clean AlN(10-10), surface N atom (bonded to 3 Al, and to In of the adsorbate; level with the adsorbate-free surface's top heavy atom; one of 2 alike) beside intact adsorbed InMe3, coverage 1.08 per nm² | r2SCAN ΔSCF on r2SCAN+rVV10 geometries (remark: its lab check passed, but had no case like this; partly dissociated, with a bond stretched by over 18%; at best metastable, as a reacted form is lower) | core-level N 1s binding energy (from the vacuum level of the adsorbate-free surface, calibrated to one measured line) 401.19 eV | core-level N 1s binding-energy shift (relative to the substrate's own line) 0.08 eV | initial-state part of the N 1s shift (relative to the substrate's own line) 0.31 eV | final-state (screening) part of the N 1s shift (relative to the substrate's own line) -0.23 eV
removal of one fluorine atom from an isolated SiHFI molecule to leave SiHI | r2SCAN-D4//ωB97X-D3(BJ) (remark: not checked against measurements) | bond dissociation energy at 0 K 5.29 eV
Mo₃Al in Pm-3n, copper dopant on a molybdenum site (CuMo) | DFT-r2SCAN (remark: not checked against measurements) | formation energy relative to that of Cu's most stable site (extreme Mo-rich limit, where a native defect costs no energy) 2.33 eV | formation energy relative to that of Cu's most stable site (extreme Al-rich limit, where a native defect costs no energy) 0.00 eV | formation energy relative to that of Cu's most stable site (chemical potentials midway between their two extremes) 0.95 eV
low-density a-InGaZnO₄ (ρ = 5.24 g/cm³), H atom (of a hydroxyl; nearest O at 0.966 and 2.88 Å; its O has Zn at 2.03 Å (which has 4 O), Zn at 2.08 Å (4 O), Zn at 2.10 Å (4 O)) at interstitial H (charge +1; as a hydroxyl; nearest metals Zn at 2.7 Å, Zn at 2.7 Å, Zn at 2.7 Å, Zn at 3.5 Å and In at 3.8 Å) | HSE06 on r2SCAN geometries (remark: such values missed their lab check, which had only other elements; a learned potential made the glass) | quadrupole coupling C_Q of ²H 0.302 MHz | field-gradient asymmetry η 0.01
ordinary In–O bond in the vicinity of the interface of amorphous Al₂O₃ on amorphous InGaZnO₄, 3.3 Å into the amorphous InGaZnO4 from interface 2, total charge 0, reaction: In-O + H2O → In-OH + H-O | DFT-HSE06 (remark: one path at one site in one model; may include a change elsewhere in the stack; not checked against measurements) | energy of the initial state relative to the neutral site alone and H2O in the gas -0.04 eV | energy of the transition state relative to the neutral site alone and H2O in the gas 0.46 eV
amorphous SiO₂ surface bearing 4.1 OH groups per nm², reaction [C2H3O2]* + MoO2Cl2 → Cl* + [C2H3O2]MoO2Cl at a full inhibitor layer of acetic acid (bound by AcOH + OH* → C2H3O2* + H2O; 3.4 per nm²), 1.45 nm² cell, gas at 10 Pa | transition-state theory on rev-vdW-DF2//r2SCAN+rVV10 (remark: not checked against measurements; a higher saddle may lie on the way; an unconfirmed saddle; one patch of a glass that a learned potential made; the by-product is still bonded; the slab has a lower form; with estimated vibrations) | log10 of the net rate per site in s⁻¹, ignoring competing reactions (250 °C) -9.5 | log10 of the net rate per site in s⁻¹, ignoring competing reactions (400 °C) -7.5 | log10 of the net rate per site in s⁻¹, ignoring competing reactions (550 °C) -6.3
B2 ScAl in Pm-3m | LAK (remark: not checked against measurements) | Fermi surface area summed over both spins 15.2 Å⁻² | mean Fermi velocity 5.64 ×10⁵ m/s | density of states at the Fermi level 0.331 states/(eV atom)
the gas-phase reaction MoF4(OH) → MoF4 + OH | PBE0-D3(BJ) (remark: not checked against measurements) | bond dissociation enthalpy at 298 K 323.6 kJ/mol | reaction entropy at 298 K and 1 bar 160 J/(mol K)
a-Ga-Zn-O (cation ratio Ga:Zn = 5:1), O atom (bonded to 3 Ga; to 4 Ga without the defect; 3.34 Å from the defect) at an O vacancy holding one H (charge +1; as H on metal; the missing O was bonded to 2 Ga and 1 Zn; nearest metals Ga at 1.9 Å, Ga at 2.0 Å, Ga at 3.2 Å, Ga at 3.3 Å and Zn at 3.5 Å) | LAK on r2SCAN geometries (remark: such values missed their lab check; a learned potential made the glass) | quadrupole coupling C_Q of ¹⁷O -3.14 MHz
polar orthorhombic (Pca21) ZrO2 with La on 6.25% of the cation sites, Ti on 3.12% of the cation sites and compensating vacancies on 1.56% of the O sites, stress-free, one quasi-random Zr29La2TiO63 cell, uniform polarization reversal with the polar and spacer layers swapping roles | DFT-PBEsol (remark: not checked against measurements) | switching barrier 22.9 meV per formula unit | energy of the reversed state relative to the start, with the dopants left in place 0.1 meV per formula unit | spontaneous polarization (half the charge switched along c) 47.6 μC/cm²
Mo_2 on NH-terminated TiN(111), NH filling every site of the next N layer, unreacted with the surface | DFT-PBEsol (remark: the same calculation in r2SCAN+rVV10 missed its lab check; rests on an intact structure that is metastable against reacting with the surface; an idealized termination) | energy of the heaped or upright form less the flat-lying form 1.22 eV
aluminum arsenide, hydrogen interstitial defect (Hᵢ), in its lowest form at each charge | DFT-HSE06 (remark: not checked against measurements) | lowest principal value of the elastic dipole (positive if it expands the crystal) (charge -1, Fermi level at the valence band top) -2.1 eV | middle principal value of the elastic dipole (positive if it expands the crystal) (charge -1, Fermi level at the valence band top) 0.7 eV | highest principal value of the elastic dipole (positive if it expands the crystal) (charge -1, Fermi level at the valence band top) 1.7 eV
pristine W(110), reaction HfCp(NMe2)3 → C11H22HfN3* + H* (by C-H scission; HfCp(NMe2)3 = (cyclopentadienyl)tris(dimethylamido)hafnium) at a full inhibitor layer of C6H6 (bound by C6H6 → C6H5* + ½ H2; 2.7 per nm²), 1.48 nm² cell, gas at 10 Pa | transition-state theory on rev-vdW-DF2//r2SCAN+rVV10 (remark: not checked against measurements; a product has no bond to the surface, and might desorb; assumes that the H is carried off; with estimated vibrations) | log10 of the net rate per site in s⁻¹, ignoring competing reactions (150 °C) -14.5 | log10 of the net rate per site in s⁻¹, ignoring competing reactions (250 °C) -13.1 | log10 of the net rate per site in s⁻¹, ignoring competing reactions (350 °C) -12.1
isolated neutral Ne–Pd diatomic system, lowest electronic state found, relative to the separate atoms | scalar-relativistic PBE0 (remark: not checked against measurements) | interaction energy (1.8 Å apart) 1.836 eV | interaction energy (2 Å apart) 0.783 eV | interaction energy (2.2 Å apart) 0.345 eV | interaction energy (2.4 Å apart) 0.153 eV | interaction energy (2.6 Å apart) 0.064 eV
amorphous In-Ga-Zn oxide (In:Ga:Zn = 2:1:2), In atom (neighbours O at 2.05, 2.07, 2.16 and 2.23 Å; nearest metal Zn at 2.98 Å; 2.13 Å from the defect) with the most spin in its sphere at an O vacancy (charge +1; the missing O was bonded to 1 In, 1 Ga and 1 Zn; nearest metals In at 2.1 Å, Zn at 2.2 Å, Ga at 2.5 Å, Zn at 3.4 Å and Zn at 3.5 Å) | HSE06 on r2SCAN geometries (remark: a learned potential made the glass; it may ionize in a larger cell; this form is never the stable one in HSE06) | net s spin on the atom (in its PAW sphere) 0.115 electrons | net p spin on the atom (in its PAW sphere) 0.078 electrons | net d spin on the atom (in its PAW sphere) 0.007 electrons
beta-silicon nitride, magnesium-vacancy pair (MgSi–VN), in its lowest form at each charge | DFT-HSE06 (remark: not checked against measurements) | lowest principal value of the elastic dipole (positive if it expands the crystal) (charge +1, Fermi level at the valence band top) 13.7 eV | middle principal value of the elastic dipole (positive if it expands the crystal) (charge +1, Fermi level at the valence band top) 14.2 eV | highest principal value of the elastic dipole (positive if it expands the crystal) (charge +1, Fermi level at the valence band top) 23.7 eV
dizirconium silicide in I4/mcm, silicon self-interstitial (Siᵢ) | DFT-r2SCAN (remark: not checked against measurements; a lower path may exist) | migration volume (in the basal plane) -1.2 Å³ | Vineyard attempt frequency (in the basal plane) 13 THz | magnitude of the saddle's imaginary frequency (in the basal plane) 2.3 THz
isolated neutral Cl–Au diatomic system, lowest electronic state found, classical scattering by the repulsive part of the potential, by centre-of-mass energy | scalar-relativistic CCSD(T) (remark: not checked against measurements; less sure, as one determinant describes the pair poorly) | momentum-transfer cross section (at 1000 eV) 1.46 Å²
gaseous RuH(CH3)(CO)3 | ωB97X-D3(BJ) | dipole moment 1.12 D
clean (100) surface of silicon with buckled dimers in a p(2×2) arrangement, one impact of a neutral 50 eV Ar atom, incident at 30° from the normal, on a line that passes 0.40 Å from Si 0.7 Å below the top and 1.33 Å from Si 1.4 Å below the top, slab at 0 K, depths below the host's highest atom, negative above it | r2SCAN molecular dynamics (remark: one trajectory, not a mean) | kinetic energy of the projectile (at 0.8 fs) 50.00 eV | kinetic energy of the projectile (at 5 fs) 49.99 eV | kinetic energy of the projectile (at 9.2 fs) 49.92 eV | kinetic energy of the projectile (at 13.4 fs) 49.45 eV | kinetic energy of the projectile (at 17.6 fs) 47.24 eV | kinetic energy of the projectile (at 22.2 fs) 30.17 eV
AlI* + H* → Al* + HI* on the Cu(111) surface | harmonic transition-state theory on r2SCAN+rVV10//rev-vdW-DF2 (remark: the same calculation in rev-vdW-DF2 missed its lab check on barriers; no saddle, and the path may rise further) | log10 of the forward rate constant in s⁻¹ (200 °C, per site at unit coverages) -7.5 | log10 of the forward rate constant in s⁻¹ (300 °C, per site at unit coverages) -3.5 | log10 of the forward rate constant in s⁻¹ (400 °C, per site at unit coverages) -0.7
diamond-cubic Ge in Fd-3m, Cu on Ge's site, net spin 1 μB at charge -2 and 0 μB at charge -3 | DFT-r2SCAN (remark: one charge would lose its carrier to a band; this method missed its lab check) | transition level above valence band (-2/-3) 0.49 eV | transition level below conduction band (-2/-3) -0.04 eV
beta-gallium(III) oxide in C2/m, arsenic dopant on a gallium site (AsGa), charge +2, on the Ga site with 4 O at 1.84 to 1.87 Å, atom: O with 1 As at 1.71 Å and 1 Ga at 2.12 Å, 1.7 Å from the defect | PBEsol ΔSCF on r2SCAN geometries (remark: such values missed their lab check) | core-level O 1s binding-energy shift (relative to the same site in the perfect crystal) 1.66 eV | core-level O 1s binding-energy shift (relative to the mean over O's sites in the perfect crystal) 1.77 eV
*CH₃CCHC(CH₂)O → *CH₃CCHCCH₂ + *O on the Al/Co-terminated CoAl(110) facet | harmonic transition-state theory on rev-vdW-DF2 (remark: this method missed its lab check on barriers) | log10 of the forward rate constant in s⁻¹ (200 °C) 8.4 | log10 of the forward rate constant in s⁻¹ (300 °C) 9.3 | log10 of the forward rate constant in s⁻¹ (400 °C) 9.9 | log10 of the backward rate constant in s⁻¹ (300 °C, per site at unit coverages) 2.6